With PET-OMat-S+D3(BJ) (machine-learned potential), we obtain for Cs3Ag3AsP in R3m a polycrystalline shear modulus in the Voigt-Reuss-Hill approximation of 5.82 GPa, a Young's modulus (Voigt–Reuss–Hill average) of 15.92 GPa, a frequency of the highest optical mode at Γ in the computed cell of 298.8 1/cm, a ΔH_mix relative to Cs3Ag3P2 (R-3m) and Cs3Ag3As2 (R-3m) of 1.000 meV atom⁻¹, a ν_VRH of 0.366 and a polycrystalline longitudinal sound velocity of 2.263 km s⁻¹.
With r2SCAN+rVV10+SOC, we obtain for the Cd_Bi defect in Y4Bi3 in I-43d (substitution level 1/12) a density of electronic states g(E) within roughly 0.4 eV on either side of the Fermi level of 0.901 states/eV per atom.